Calculated properties

According to rMS-RPBEl, TiNbMo6 (P4/mmm) (+1.5% shear strain between [110] and [001]) has a theoretical band gap of 0.00 eV.
At the WC level, NaRuFeP₂ (I4̄m2) shows an energy of formation of -0.57 eV/atom.
At the GGA-PBEsol level, the cesium gallium selenide CsGaSe$_{2}$ (Immm, no. 71) (8 GPa) shows an onset of strong absorption (10 per μm) of 2.636 eV, a reflectance at 589 nm of 25.91 %, a refractive index at 589 nm of 3.073, an extinction coefficient at 589 nm of 0.039, a refractive index at 193 nm of 2.053 and an extinction coefficient at 193 nm of 2.258.
According to PBEsol+DMFT, VPtSe₃Te (Cm) has a largest lasting moment of a d shell in the paramagnet of 1.217 μB and a largest instantaneous moment of a d shell of 2.034 μB.
According to r2SCAN+D3(BJ), C4O6 (P21/c) has a mean electron mass of 0.75 m_e.
At the r²SCAN level, MgCu$_{2}$SiTe$_{4}$ (Amm2, no. 38) (using the MgCu$_{2}$GeTe$_{4}$ cell parameters) shows a density of states within about 0.2 eV of the Fermi level of 0.254 states/eV per atom.
At the rVV10 level, Ca$_{6}$SO$_{2}$I$_{6}$ (P$\bar{3}$1m, no. 162) (remark: without LO-TO splitting) shows a top optical phonon of 300 cm-1.
According to GGA-PBEsol, YCuSTe (R-3m) (remark: doubtful) has a mean electron mass of 0.52 m_e.
According to GGA-PBEsol, V4Pd5Pt3 (C2) (+4.5% biaxial strain in the (001) plane) has a density of states within about 0.4 eV of the Fermi level of 0.868 states/eV per atom, an energy relative to the unstrained cell of 45.72 meV/atom and a mean in-plane stress, positive in tension of 10.55 GPa.
According to TM, ordered Mo$_{0.5}$W$_{0.5}$S$_{1.75}$Te$_{0.25}$ (P3m1, no. 156) (uniaxial strain ∥ [11$\bar{2}$0]: +1.6%, transverse dimensions constant) has a theoretical band gap of 0.36 eV.
At the LDA level, Y$_{3}$AuIn$_{5}$ intermetallic (P$\bar{6}$2m, no. 189) (remark: doubtful: it includes the strain energy of another functional's geometry) shows an energy of formation of -0.65 eV/atom.
At the HSE06 level, KRb5Ag2Br4 (C2/m) (-1.5% uniaxial strain along [100]) (remark: doubtful) shows a hole mass (harmonic mean over directions) of 1.349 m_e.
At the LDA level, the calcium lead chloride Ca$_{2}$PbCl$_{6}$ (P$\bar{3}$1m, no. 162) (P$\bar{3}$1m-type order, 33% pairs of dissimilar atoms) (remark: doubtful: it includes the strain energy of another functional's geometry) shows an energy of formation of -2.14 eV/atom.
At the r²SCAN level, stannite Cu$_{2}$HgSiTe$_{4}$ (I$\bar{4}$2m, no. 121) (3 GPa) shows a volume of 26.7 Å³/atom.
According to GGA-PBEsol, Co$_{4}$Rh$_{5}$Zn intermetallic (P4/mmm, no. 123) has a reflectance at 589 nm of 74.01 %, a refractive index at 589 nm of 2.623, an extinction coefficient at 589 nm of 5.220, a refractive index at 193 nm of 1.082 and an extinction coefficient at 193 nm of 1.919.
According to LDA, the magnesium lead chloride Mg$_{2}$PbCl$_{6}$ (P$\bar{3}$1m, no. 162) ((0001) in-plane biaxial strain of +3%, no out-of-plane cell relaxation) (remark: doubtful) has a hole mass (harmonic mean over directions) of 0.970 m_e.